transition-state theory on r²SCAN+rVV10 gives the etch step *Al + *NH2 + HF(g) → *Al-F + NH3(g) (HF turning NH2 into NH3) on AlN(0001) with 0.75 ML NH2 and 0.25 ML NH3 on the top-layer Al sites (periodic slab with a lateral area of 1.00 nm²) (remark: not checked against measurements; a higher saddle may lie on the way; the polar slab has an unscreened field; the saddle covers only a later part of the step) a log base 10 of the number of barrier crossings per second per open site from the gas at 25 °C and 1 Torr of -12.3, a log base 10 of the number of barrier crossings per second per open site from the gas at 250 °C and 1 Torr of -6.3, a log base 10 of the number of barrier crossings per second per open site from the gas at 600 °C and 1 Torr of -3.2, a barrier-crossing rate constant from the first point on the reaction path at 25 °C, expressed as log10(k/s⁻¹) of -15.4, a barrier-crossing rate constant from the first point on the reaction path at 250 °C, expressed as log10(k/s⁻¹) of -3.4 and a barrier-crossing rate constant from the first point on the reaction path at 600 °C, expressed as log10(k/s⁻¹) of 2.9. transition-state theory on RPBE//r²SCAN+rVV10 gives the reaction PH3(g) → PH2* + H* (dissociative adsorption) at the two atoms of one dimer (bare Ge and bare Ge) on clean Ge(001)-2×1, strained by −1.5% in its plane (2.48 nm² cell) (remark: r2SCAN+rVV10 missed its lab check on barriers) a decadic logarithm of the rate per available site in 1/s, from the gas phase over the barrier, at 1 Torr and 300 °C of -2.5, a decadic logarithm of the rate per available site in 1/s, from the gas phase over the barrier, at 1 Torr and 400 °C of -1.8, a decadic logarithm of the rate per available site in 1/s, from the gas phase over the barrier, at 1 Torr and 500 °C of -1.3, a log10 of the rate constant in s⁻¹ from the adsorbed state at 300 °C of 5.1, a log10 of the rate constant in s⁻¹ from the adsorbed state at 400 °C of 6.2 and a log10 of the rate constant in s⁻¹ from the adsorbed state at 500 °C of 7.0. transition-state theory on RPBE//r²SCAN+rVV10 predicts that the etch step (*N)2GeF2 + H2O(g) → (*N)GeF2(OH) + *NH (H2O breaking the Ge-N back bond; once the site has reacted with 1 HF; Ge in place of the reacting Si atom; the site also has a dative bond to *NH2) on β-Si3N4(0001) with NH2 and NH coverages of 6.0 and 6.0 nm⁻² (periodic slab with a lateral area of 1.50 nm²) (remark: r2SCAN+rVV10 missed its lab check on barriers; a higher saddle may lie on the way) has a log base 10 of the number of barrier crossings per second per open site from the gas at 25 °C and 1 Torr of -21.5, a log base 10 of the number of barrier crossings per second per open site from the gas at 250 °C and 1 Torr of -11.6, a log base 10 of the number of barrier crossings per second per open site from the gas at 600 °C and 1 Torr of -6.3, a log10 of the rate constant in s⁻¹ for reaction from the adsorbed state at 25 °C of -13.8 and a log10 of the rate constant in s⁻¹ for reaction from the adsorbed state at 250 °C of -2.6. transition-state theory on rev-vdW-DF2//r²SCAN+rVV10 gives the reaction GeH4(g) → GeH3* + H* (dissociative adsorption) at the two atoms of one dimer (bare Si and bare Si) on clean Si(001)-2×1, strained by +1.5% in its plane (2.44 nm² cell) (remark: r2SCAN+rVV10 missed its lab check on barriers) a decadic logarithm of the rate per available site in 1/s, from the gas phase over the barrier, at 1 Torr and 400 °C of 3.1, a decadic logarithm of the rate per available site in 1/s, from the gas phase over the barrier, at 1 Torr and 600 °C of 3.1, a decadic logarithm of the rate per available site in 1/s, from the gas phase over the barrier, at 1 Torr and 800 °C of 3.1, a decadic logarithm of the rate per available site in 1/s, from the gas phase over the barrier, at 1 Torr and 1000 °C of 3.2, a log10 of the rate constant in s⁻¹ from the adsorbed state at 400 °C of 9.8 and a log10 of the rate constant in s⁻¹ from the adsorbed state at 600 °C of 10.4. transition-state theory on RPBE//r²SCAN+rVV10 predicts that the ligand transfer F* + Hacac → acac* + HF, which hands acac to a top Y atom (originally bonded to 8 F) on YF3(010) (lateral cell area of 1.66 nm²) (remark: r2SCAN+rVV10 missed its lab check on barriers; the products lie above the transition state) has a log10 of the rate in s⁻¹ at which a free site reacts over the barrier with the gas at 1 Torr, 250 °C of -6.8 and a log10 of the rate in s⁻¹ at which a free site reacts over the barrier with the gas at 1 Torr, 350 °C of -5.8. transition-state theory on r²SCAN+rVV10 gives the reaction AsH3(g) → AsH2* + H* (dissociative adsorption; AsH2 goes to the Ga atom and H to the As atom) at two bonded surface atoms (bare Ga and bare As) on bare Al0.5Ga0.5As(110) surface (1.36 nm² slab cell) (remark: this method missed its lab check on barriers; one random arrangement of the alloy) a decadic logarithm of the rate per available site in 1/s, from the gas phase over the barrier, at 1 Torr and 400 °C of -1.6, a decadic logarithm of the rate per available site in 1/s, from the gas phase over the barrier, at 1 Torr and 550 °C of -0.8, a decadic logarithm of the rate per available site in 1/s, from the gas phase over the barrier, at 1 Torr and 700 °C of -0.2, a log10 of the rate constant in s⁻¹ from the adsorbed state at 400 °C of 4.1, a log10 of the rate constant in s⁻¹ from the adsorbed state at 550 °C of 5.6 and a log10 of the rate constant in s⁻¹ from the adsorbed state at 700 °C of 6.7. transition-state theory on r²SCAN+rVV10 predicts that the reaction SiH3CH3(g) → SiH2CH3* + H* (dissociative adsorption; SiH2CH3 goes to the As atom and H to the Si atom) at the two atoms of one dimer (bare Si and bare As) on 2×1 reconstruction of the clean Si(001) surface (2.36 nm² slab cell) (remark: this method missed its lab check on barriers) has a decadic logarithm of the rate per available site in 1/s, from the gas phase over the barrier, at 1 Torr and 400 °C of 0.2, a decadic logarithm of the rate per available site in 1/s, from the gas phase over the barrier, at 1 Torr and 600 °C of 0.6, a decadic logarithm of the rate per available site in 1/s, from the gas phase over the barrier, at 1 Torr and 800 °C of 0.9, a decadic logarithm of the rate per available site in 1/s, from the gas phase over the barrier, at 1 Torr and 1000 °C of 1.1, a log10 of the rate constant in s⁻¹ from the adsorbed state at 400 °C of 7.2 and a log10 of the rate constant in s⁻¹ from the adsorbed state at 600 °C of 8.3. transition-state theory on rev-vdW-DF2//r²SCAN+rVV10 gives the etch step (*O)3Si(OH) + HCOOH(g) → (*O)2Si(OCHO)(OH) + *OH (HCOOH breaking the Si-O back bond) on amorphous SiO2 surface bearing 4.1 OH per square nanometer (initial d(Si-O) = 1.59, 1.62, 1.64, 1.65 Å at the reacting Si, 1.62 Å bond broken, cell area 1.45 nm²) (remark: r2SCAN+rVV10 missed its lab check on barriers; one patch of a glass that a learned potential made; one site of one small amorphous model; the saddle may be that of another motion; the surface is metastable, as it has a lower form) a log base 10 of the number of barrier crossings per second per open site from the gas at 250 °C and 1 Torr of -4.7, a log base 10 of the number of barrier crossings per second per open site from the gas at 600 °C and 1 Torr of -2.3, a log10 of the rate constant in s⁻¹ for reaction from the adsorbed state at 25 °C of -11.1, a log10 of the rate constant in s⁻¹ for reaction from the adsorbed state at 250 °C of -1.1 and a log10 of the rate constant in s⁻¹ for reaction from the adsorbed state at 600 °C of 4.3. transition-state theory on HSE06-D3(BJ)//r²SCAN+rVV10 predicts that the etch step CCl4(g) → CCl3 (near the surface, with no covalent bond to it) + Cl (on 2 Hf), where the CCl3 is held as a cation (CCl4 breaking its C-Cl bond) on adsorbate-free m-HfO2(001) (lateral cell area of 1.06 nm²) (remark: not checked against measurements; the surface is metastable, as it has a lower form) has a log10 of the rate in s⁻¹ at which a free site reacts over the barrier with the gas at 1 Torr, 25 °C of -1.1, a log10 of the rate in s⁻¹ at which a free site reacts over the barrier with the gas at 1 Torr, 250 °C of 0.2, a log10 of the rate in s⁻¹ at which a free site reacts over the barrier with the gas at 1 Torr, 600 °C of 1.0, a log10 of the rate constant (s⁻¹) from the adsorbed state at 25 °C of -0.6, a log10 of the rate constant (s⁻¹) from the adsorbed state at 250 °C of 5.1 and a log10 of the rate constant (s⁻¹) from the adsorbed state at 600 °C of 8.1. transition-state theory on HSE06-D3(BJ)//r²SCAN+rVV10 gives the reaction PH3(g) → PH2* + H* (dissociative adsorption; PH2 goes to the Si atom and H to the Ge atom) at two bonded surface atoms (bare Si and bare Ge) on otherwise H-terminated Si(110) (1.25 nm² slab cell) (remark: r2SCAN+rVV10 missed its lab check on barriers) a decadic logarithm of the rate per available site in 1/s, from the gas phase over the barrier, at 1 Torr and 600 °C of 4.3, a decadic logarithm of the rate per available site in 1/s, from the gas phase over the barrier, at 1 Torr and 800 °C of 3.9, a decadic logarithm of the rate per available site in 1/s, from the gas phase over the barrier, at 1 Torr and 1000 °C of 3.7, a log10 of the rate constant in s⁻¹ from the adsorbed state at 400 °C of 7.2, a log10 of the rate constant in s⁻¹ from the adsorbed state at 600 °C of 8.4 and a log10 of the rate constant in s⁻¹ from the adsorbed state at 800 °C of 9.2. transition-state theory on r²SCAN+rVV10 gives the reaction NH3 → NH2* + H* (dissociative adsorption) on pristine Ru(0001) surface (1.01 nm² slab cell) (remark: this method missed its lab check on barriers) a decadic logarithm of the rate per available site in 1/s, from the gas phase over the barrier, at 1 Torr and 400 °C of 3.3, a log10 of the rate constant in s⁻¹ from the adsorbed state at 100 °C of -2.2, a log10 of the rate constant in s⁻¹ from the adsorbed state at 200 °C of 0.9, a log10 of the rate constant in s⁻¹ from the adsorbed state at 300 °C of 2.9 and a log10 of the rate constant in s⁻¹ from the adsorbed state at 400 °C of 4.3. transition-state theory on HSE06-D3(BJ)//r²SCAN+rVV10 predicts that the reaction O-ZnEt* + H2O → O-Zn(OH)* + C2H6 (co-reactant's ligand exchange; following O-H* + ZnEt2 → O-ZnEt* + C2H6; the grafted Zn is bonded to two O of the surface) on amorphous InGaZnO4 with 6.9 OH groups per square nanometer (1.16 nm² slab cell) (remark: r2SCAN+rVV10 missed its lab check on barriers; one patch of a glass that a learned potential made; the barrier may be largely the molecule's release from another site) has a decadic logarithm of the rate per available site in 1/s, from the gas phase over the barrier, at 1 Torr and 100 °C of -6.7, a decadic logarithm of the rate per available site in 1/s, from the gas phase over the barrier, at 1 Torr and 200 °C of -5.2, a decadic logarithm of the rate per available site in 1/s, from the gas phase over the barrier, at 1 Torr and 300 °C of -4.3, a decadic logarithm of the rate per available site in 1/s, from the gas phase over the barrier, at 1 Torr and 400 °C of -3.6, a log10 of the rate constant in s⁻¹ from the adsorbed state at 100 °C of -6.3 and a log10 of the rate constant in s⁻¹ from the adsorbed state at 200 °C of -2.5. transition-state theory on ωB97M-V//r²SCAN+rVV10 gives the reaction SiCl2(g) + CH3* → CH2(SiHCl2)* (insertion in a surface bond) at a surface Si atom on otherwise H-terminated 4H-SiC(0001) (neighbouring Si site occupied by H, cell area 0.98 nm²) (remark: not checked against measurements) a decadic logarithm of the rate per available site in 1/s, from the gas phase over the barrier, at 1 Torr and 1100 °C of -5.4, a decadic logarithm of the rate per available site in 1/s, from the gas phase over the barrier, at 1 Torr and 1350 °C of -4.2 and a decadic logarithm of the rate per available site in 1/s, from the gas phase over the barrier, at 1 Torr and 1600 °C of -3.3. transition-state theory on HSE06-D3(BJ)//r²SCAN+rVV10 predicts that the etch step CF4(g) → CF2 (on 1 O) + 2 F (each on 1 Al) (CF4 breaking its C-F bond) on bare (0001) face of alpha-phase Al2O3 (lateral cell area of 1.37 nm²) (remark: not checked against measurements) has a log10 of the rate in s⁻¹ at which a free site reacts over the barrier with the gas at 1 Torr, 25 °C of -25.3, a log10 of the rate in s⁻¹ at which a free site reacts over the barrier with the gas at 1 Torr, 250 °C of -13.5, a log10 of the rate in s⁻¹ at which a free site reacts over the barrier with the gas at 1 Torr, 600 °C of -7.1, a log10 of the rate constant (s⁻¹) from the adsorbed state at 25 °C of -19.6, a log10 of the rate constant (s⁻¹) from the adsorbed state at 250 °C of -5.9 and a log10 of the rate constant (s⁻¹) from the adsorbed state at 600 °C of 1.4. transition-state theory on RPBE//r²SCAN+rVV10 predicts that the etch step *Mg + *OH + HCl(g) → *Mg-Cl + H2O(g) (HCl turning OH into H2O; once the site has reacted with 1 HCl) on MgO(100) (clean surface) (periodic slab with a lateral area of 1.41 nm²) (remark: not checked against measurements; the products lie above the transition state) has a log base 10 of the number of barrier crossings per second per open site from the gas at 250 °C and 1 Torr of -3.0, a log base 10 of the number of barrier crossings per second per open site from the gas at 600 °C and 1 Torr of -0.5, a log10 of the rate constant in s⁻¹ for reaction from the adsorbed state at 25 °C of -2.6, a log10 of the rate constant in s⁻¹ for reaction from the adsorbed state at 250 °C of 4.1 and a log10 of the rate constant in s⁻¹ for reaction from the adsorbed state at 600 °C of 7.6. transition-state theory on rev-vdW-DF2//r²SCAN+rVV10 gives the ligand transfer F* + HCl → Cl* + HF, which hands Cl to the added Al atom (originally bonded to 5 F) on α-AlF3(01-12) with one added AlF3 unit (1.92 nm² cell) (remark: r2SCAN+rVV10 missed its lab check on barriers; a higher saddle may lie on the way; the barrier may be largely the molecule's release from another site) a log10 of the rate in s⁻¹ at which a free site reacts over the barrier with the gas at 1 Torr, 150 °C of -4.3, a log10 of the rate in s⁻¹ at which a free site reacts over the barrier with the gas at 1 Torr, 250 °C of -2.9, a log10 of the rate in s⁻¹ at which a free site reacts over the barrier with the gas at 1 Torr, 350 °C of -2.0, a log10 of the rate constant (s⁻¹) from the adsorbed state at 150 °C of -3.9, a log10 of the rate constant (s⁻¹) from the adsorbed state at 250 °C of -0.5 and a log10 of the rate constant (s⁻¹) from the adsorbed state at 350 °C of 1.8. transition-state theory on HSE06-D3(BJ)//r²SCAN+rVV10 gives the reaction SiCl2(g) + Cl* → SiCl3* (insertion in a surface bond) at a surface Si atom on Cl-covered Si(001)-2×1, with one P atom just under the site (2.36 nm² cell) (remark: not checked against measurements; its electronic state is in doubt) a decadic logarithm of the rate per available site in 1/s, from the gas phase over the barrier, at 1 Torr and 400 °C of 2.4, a decadic logarithm of the rate per available site in 1/s, from the gas phase over the barrier, at 1 Torr and 600 °C of 2.2, a decadic logarithm of the rate per available site in 1/s, from the gas phase over the barrier, at 1 Torr and 800 °C of 2.1, a decadic logarithm of the rate per available site in 1/s, from the gas phase over the barrier, at 1 Torr and 1000 °C of 2.0, a common logarithm of the rate constant in s⁻¹ for going from the path's initial state over the barrier at 400 °C of 10.6 and a common logarithm of the rate constant in s⁻¹ for going from the path's initial state over the barrier at 600 °C of 10.8. transition-state theory on rev-vdW-DF2//r²SCAN+rVV10 predicts that the etch step CCl4(g) → CCl2 (on 1 O) + 2 Cl (each on 1 Ti) (CCl4 breaking its C-Cl bond) on bare r-TiO2(110) (r = rutile) (lateral cell area of 1.15 nm²) (remark: not checked against measurements; sensitive to the slab's thickness; the saddle may be that of another motion) has a log10 of the rate in s⁻¹ at which a free site reacts over the barrier with the gas at 1 Torr, 25 °C of -7.8, a log10 of the rate in s⁻¹ at which a free site reacts over the barrier with the gas at 1 Torr, 250 °C of -3.6, a log10 of the rate in s⁻¹ at which a free site reacts over the barrier with the gas at 1 Torr, 600 °C of -1.2, a log10 of the rate constant (s⁻¹) from the adsorbed state at 25 °C of -5.5, a log10 of the rate constant (s⁻¹) from the adsorbed state at 250 °C of 2.4 and a log10 of the rate constant (s⁻¹) from the adsorbed state at 600 °C of 6.7.